DFT results

Calculations on a surface O atom (bonded to H and Al, and to Si of the adsorbate; donating an H bond to Cl; 0.2 Å above the adsorbate-free surface's top heavy atom) beside reacted SiCl4 (split into Cl3Si (on O) and Cl (on Al)) on hydroxyl-covered α-Al<sub>2</sub>O<sub>3</sub>(1-102) bearing 4.1 bridging and 4.1 terminal OH per nm² (areal coverage of 0.82 per square nanometer) with HSE06 ΔSCF on r2SCAN+rVV10 geometries (remark: its lab check passed, but had no case like this; other products may be lower) yield an O 1s core-level binding energy (CLBE, from the surface's pre-adsorption vacuum level, aligned to one measured peak) of 538.56 eV and an O 1s CLS relative to the substrate component of 2.80 eV.
With HSE06 ΔSCF on r2SCAN+rVV10 geometries, we obtain for a surface O atom (bonded to Si, and to Al of the adsorbate; 1.5 Å below the adsorbate-free surface's top heavy atom) beside reacted AlCl3 (split into AlCl2 (on O) and CH3Cl (with CH3 from the slab, with no bond to the surface)) on α-cristobalite SiO<sub>2</sub>(101) surface with 4.9 OCH<sub>3</sub> groups per nm² (areal coverage of 0.61 per square nanometer) (remark: its lab check passed, but had no case like this; other products may be lower) an O 1s core-level binding energy (CLBE, from the surface's pre-adsorption vacuum level, aligned to one measured peak) of 535.93 eV and an O 1s CLS relative to the substrate component of -0.87 eV.
Calculations on a surface O atom (bonded to 3 Hf, and to Ga of the adsorbate; 3.2 Å below the adsorbate-free surface's top heavy atom) beside intact adsorbed GaMe3 on amorphous HfO<sub>2</sub> bearing 6.7 fluorine atoms per square nanometer (areal coverage of 0.84 per square nanometer) with r2SCAN ΔSCF on r2SCAN+rVV10 geometries (remark: its lab check passed, but had no case like this; one small patch, and a learned potential made the glass; the surface is metastable, as it has a lower form) yield an O 1s core-level binding energy (CLBE, from the surface's pre-adsorption vacuum level, aligned to one measured peak) of 536.27 eV, an O 1s CLS relative to the substrate component of 0.64 eV, an initial-state contribution to the O 1s core-level shift relative to the substrate peak of 0.64 eV and a final-state term of ΔE<sub>B</sub>(O 1s) relative to the substrate peak of 0.00 eV.
Calculations on an O atom (in HO2; bonded to H and O, and to Ti of the surface; donating an H bond to O) of the adsorbed product of the step OH* + H2O2 → OOH* + H2O on hydroxylated anatase TiO<sub>2</sub>(001) slab with 4.7 terminally bound OH per nm² of surface (areal coverage of 0.78 per square nanometer) with HSE06 ΔSCF on r2SCAN+rVV10 geometries (remark: the real surface's full reconstruction is left out; the product may have lower forms; less sure, as electrons probably drifted into a level that the hole pulls down) yield an O 1s core-level binding energy (CLBE, from the surface's pre-adsorption vacuum level, aligned to one measured peak) of 539.30 eV and an O 1s CLS relative to the substrate component of 3.54 eV.
Calculations on an O atom (in C12H10Co2O6; bonded to C, and to Zr of the surface; O-C 1.24 Å, O-surface Zr 2.22 Å) of reacted dicobalt hexacarbonyl tert-butylacetylene (rearranged) on clean m-ZrO<sub>2</sub>(-111) (areal coverage of 0.75 per square nanometer) with r2SCAN ΔSCF on r2SCAN+rVV10 geometries (remark: its lab check passed, but had no case like this; other products may be lower) yield an O 1s core-level binding energy (CLBE, from the surface's pre-adsorption vacuum level, aligned to one measured peak) of 536.88 eV, an O 1s CLS relative to the substrate component of 1.73 eV, an initial-state contribution to the O 1s core-level shift relative to the substrate peak of 1.25 eV and a final-state term of ΔE<sub>B</sub>(O 1s) relative to the substrate peak of 0.48 eV.
Calculations on a surface O atom (bonded to H and Zn, and to Al of the adsorbate; donating an H bond to O; 0.1 Å above the adsorbate-free surface's top heavy atom) beside the adsorbed product of the step O-H* + AlCl3 → O-AlCl2* + HCl on hydroxylated wurtzite ZnO(10-10) with 3.0 terminal OH, 3.0 bridging OH and 3.0 H<sub>2</sub>O per nm² (areal coverage of 0.75 per square nanometer) with HSE06 ΔSCF on r2SCAN+rVV10 geometries (remark: its lab check passed, but had no case like this; the product may have lower forms) yield an O 1s core-level binding energy (CLBE, from the surface's pre-adsorption vacuum level, aligned to one measured peak) of 536.35 eV and an O 1s CLS relative to the substrate component of 1.40 eV.